Simulation summary

- CaFe2O4-type BaGd2O4: hybrid DFT (HSE06) calculated band gap 4.7 eV
- Pd48SiP15 (space group Cm): DFT (r2SCAN) mean atomic volume 15 Å^3/atom
- YTeF (space group Cmcm): DFT (r2SCAN) magnetization M 0.0 μB per atom
- Pb2SbI (space group R-3m), N interstitial defect: a hydrogen-like model (on r²SCAN+rVV10's band mass) (remark: a hydrogen-like estimate) acceptor level position above Ev 0.00 eV, ionisation energy of the defect's deepest level with respect to the closer band edge 0.00 eV